{"compound": "m-HfO₂ (100) slab in vacuum (P21/c, 6 cation layers)", "system": "relaxed in-plane lattice parameters, as-cut surface areas, clean surfaces", "method": "r²SCAN+rVV10", "remark": "the same calculation in HSE06 missed its lab check; the k-mesh can miss a band edge", "ionisation energy (from the bulk band edge, mean of both faces) [eV]": 7.94}
{"compound": "vacuum-separated Hf₀.₅Zr₀.₅O₂ (111) slab containing 2 cation planes and constructed from the non-centrosymmetric orthorhombic structure (space group Pca2_1)", "system": "polar c axis, alternating Hf/Zr planes, 1 × (F⁻ added to the positive face, O → F on the negative face) per 45 Å² surface cell", "method": "r²SCAN+rVV10", "remark": "the same calculation in HSE06 missed its lab check; the k-mesh can miss a band edge", "ionisation energy (from the bulk band edge, polarization's positive face) [eV]": 7.80, "ionisation energy (from the bulk band edge, polarization's negative face) [eV]": 7.26}
{"compound": "vacuum-separated ZrO₂ (111) slab containing 5 cation planes and constructed from the non-centrosymmetric orthorhombic structure (space group Pca2_1)", "system": "polar c axis, coverage of 2 H₂O per 46 Å² on each face", "method": "r²SCAN+rVV10", "remark": "the same calculation in HSE06 missed its lab check; it may have no barrier to the lower form; sensitive to the arrangement of H; only metastable; the k-mesh can miss a band edge", "ionisation energy (from the bulk band edge, polarization's positive face) [eV]": 6.52, "ionisation energy (from the bulk band edge, polarization's negative face) [eV]": 7.80}